DFT results

Bi on Hf's site in HfSiO4 (I41/amd) (charge 0, spin 1/2, about D2d symmetry) was studied in PBEsol on HSE06 geometries, where its total spin-up minus spin-down population of the Bi atoms equals 0.23 electrons, its total spin-up minus spin-down population of the Hf atoms equals 0.00 electrons, its total spin-up minus spin-down population of the O atoms equals 0.74 electrons and its total spin-up minus spin-down population of the Si atoms equals 0.03 electrons.